Calculated properties

bare TiN(100) versus amorphous SiO2 with 4.1 OH per nm², initial uptake of bis(cyclopentadienyl)ruthenium after the inhibitor acetic acid (100 Pa; a full layer wherever it stays), precursor at 10 Pa
functional: transition-state theory on rev-vdW-DF2//r2SCAN+rVV10 (no better than guessing on published processes)
remark: this method missed its lab check on sticking probabilities; first steps on ideal surfaces, not a film's selectivity; one patch of a glass that a learned potential made; the limits are for a further step that takes 1 s or no time; the slab has a lower form; this approach missed its lab check on selectivity; uptake on SiO2 may be too high; uptake on TiN(100) may be too low
lower bound on log10 of the TiN(100):SiO2 uptake-rate ratio at 150 °C: -8.3
upper end of the estimated range of log10 of the TiN(100)-to-SiO2 uptake rate ratio at 150 °C: -3.9